{"formula": "ordered ZnTe0.8S0.2", "sg": "Imm2, #44", "xc": "the study of doping limits (r2SCAN+rVV10, against HSE06's band edges)", "n-type doping limit below the conduction-band bottom [eV]": 0.34, "p-type doping limit above the valence-band top [eV]": -0.70}
{"formula": "lead titanium oxide (PbTi2O6)", "sg": "C2/m, #12", "xc": "the study of doping limits (r2SCAN, against HSE06's band edges)", "n-type doping limit below the conduction-band bottom [eV]": -0.50, "p-type doping limit above the valence-band top [eV]": 1.31}
{"formula": "strontium oxide (Sr5O4)", "sg": "I4/m, #87", "xc": "the study of doping limits (r2SCAN, against HSE06's band edges)", "n-type doping limit below the conduction-band bottom [eV]": 0.44, "p-type doping limit above the valence-band top [eV]": -0.49, "lower doping limit [eV]": -0.49}
{"formula": "GaAgTeS", "sg": "Cc, #9", "xc": "the study of doping limits (r2SCAN+rVV10, against HSE06's band edges)", "n-type doping limit below the conduction-band bottom [eV]": 0.62, "p-type doping limit above the valence-band top [eV]": -0.06}
{"formula": "calcium gallium nitride (Ca3Ga3N5)", "sg": "P-1, #2", "xc": "the study of doping limits (r2SCAN, against HSE06's band edges)", "n-type doping limit below the conduction-band bottom [eV]": 0.18, "p-type doping limit above the valence-band top [eV]": 0.91, "lower doping limit [eV]": 0.18}
{"formula": "InGeSe3", "sg": "P-31m, #162", "xc": "the study of doping limits (r2SCAN+rVV10, against HSE06's band edges)", "n-type doping limit below the conduction-band bottom [eV]": -0.42, "p-type doping limit above the valence-band top [eV]": 0.13}
{"formula": "SnZn2SiAs4", "sg": "I-4, #82", "xc": "the study of doping limits (r2SCAN, against HSE06's band edges)", "n-type doping limit below the conduction-band bottom [eV]": 0.19, "p-type doping limit above the valence-band top [eV]": -0.21}
{"formula": "CdPo", "sg": "F-43m", "xc": "the study of doping limits (r2SCAN+rVV10, against HSE06's band edges)", "n-type doping limit below the conduction-band bottom [eV]": -1.03, "p-type doping limit above the valence-band top [eV]": -0.13}
{"formula": "gallium titanium oxide (Ga2Ti2O7)", "sg": "P21/c, #14", "xc": "the study of doping limits (r2SCAN, against HSE06's band edges)", "n-type doping limit below the conduction-band bottom [eV]": 1.04, "p-type doping limit above the valence-band top [eV]": 1.90}
{"formula": "chalcopyrite GaCuTe2", "xc": "the study of doping limits (r2SCAN, against HSE06's band edges)", "n-type doping limit below the conduction-band bottom [eV]": 0.61, "p-type doping limit above the valence-band top [eV]": -0.38}
{"formula": "perovskite SnCaO3", "xc": "the study of doping limits (r2SCAN, against HSE06's band edges)", "n-type doping limit below the conduction-band bottom [eV]": -0.32, "p-type doping limit above the valence-band top [eV]": 1.48}
{"formula": "In2AgAsTe2", "sg": "I-4m2, #119", "xc": "the study of doping limits (r2SCAN+rVV10, against HSE06's band edges)", "n-type doping limit below the conduction-band bottom [eV]": -0.112, "p-type doping limit above the valence-band top [eV]": 0.03}
{"formula": "zinc blende Ge0.5Si0.5", "sg": "F-43m, #216", "xc": "the study of doping limits (r2SCAN, against HSE06's band edges)", "n-type doping limit below the conduction-band bottom [eV]": -0.66, "p-type doping limit above the valence-band top [eV]": -1.51, "lower doping limit [eV]": -1.51}
{"formula": "Li2SiO3", "sg": "Cmc21, #36", "xc": "the study of doping limits (r2SCAN+rVV10, against HSE06's band edges)", "n-type doping limit below the conduction-band bottom [eV]": 0.91, "p-type doping limit above the valence-band top [eV]": 0.99}
{"formula": "MgCd3Te4", "sg": "Amm2", "xc": "the study of doping limits (r2SCAN+rVV10, against HSE06's band edges)", "n-type doping limit below the conduction-band bottom [eV]": -0.12, "p-type doping limit above the valence-band top [eV]": 0.01}
{"formula": "zinc beryllium telluride (ZnBe3Te4)", "sg": "P-43m, #215", "xc": "the study of doping limits (r2SCAN, against HSE06's band edges)", "n-type doping limit below the conduction-band bottom [eV]": 0.81, "p-type doping limit above the valence-band top [eV]": -0.77, "higher doping limit [eV]": 0.81}
{"formula": "lanthanum magnesium tin oxide (La2MgSnO6)", "sg": "P21/c, #14", "xc": "the study of doping limits (r2SCAN, against HSE06's band edges)", "n-type doping limit below the conduction-band bottom [eV]": 2.25, "p-type doping limit above the valence-band top [eV]": 1.56}
{"formula": "vacancy-ordered double perovskite ZrCs2Cl6", "xc": "the study of doping limits (r2SCAN+rVV10, against HSE06's band edges)", "n-type doping limit below the conduction-band bottom [eV]": -0.752}
{"formula": "ordered Cd0.75Zn0.25Te", "sg": "I-42m, #121", "xc": "the study of doping limits (r2SCAN+rVV10, against HSE06's band edges)", "n-type doping limit below the conduction-band bottom [eV]": -0.09, "p-type doping limit above the valence-band top [eV]": -0.34}
{"formula": "Cs2Hg3Se4", "sg": "Ibam", "xc": "the study of doping limits (r2SCAN+rVV10, against HSE06's band edges)", "n-type doping limit below the conduction-band bottom [eV]": 0.44, "p-type doping limit above the valence-band top [eV]": 0.45}
{"formula": "Er2Si2O7", "sg": "C2/m, #12", "xc": "the study of doping limits (r2SCAN, against HSE06's band edges)", "n-type doping limit below the conduction-band bottom [eV]": 0.76, "p-type doping limit above the valence-band top [eV]": 1.34}
{"formula": "strontium vanadium oxide (SrV2O6)", "sg": "C2/m, #12", "xc": "the study of doping limits (r2SCAN, against HSE06's band edges)", "n-type doping limit below the conduction-band bottom [eV]": 1.10}
{"formula": "calcium tantalum oxide (Ca2Ta2O7)", "sg": "Fd-3m, #227", "xc": "the study of doping limits (r2SCAN, against HSE06's band edges)", "n-type doping limit below the conduction-band bottom [eV]": 0.45, "p-type doping limit above the valence-band top [eV]": 0.81}
{"formula": "C4N4Te", "sg": "P212121, #19", "xc": "the study of doping limits (r2SCAN+rVV10, against HSE06's band edges)", "n-type doping limit below the conduction-band bottom [eV]": -0.35}